Computed values

MgZr₂Ir₃ (space group P4/mmm) by HSE06 (remark: doubtful: it includes the strain energy of another functional's geometry) => formation enthalpy -0.89 eV atom⁻¹